First-principles data

* Ba-Mg-Zn-Bi compound Ba<sub>2</sub>MgZn<sub>3</sub>Bi<sub>4</sub> (P-4m2): GGA-PBE mass density 7.19 g/cm3, E<sub>hull</sub> (compound itself excluded from the hull) 48 meV atom⁻¹, atomisation energy per atom 2.30 eV/atom, Fermi-level density of states 0.116 per eV per atom
* Cs-Rb-Bi compound CsRb<sub>2</sub>Bi (Fm-3m): HSE calculated E<sub>g</sub>^dir 1.04 eV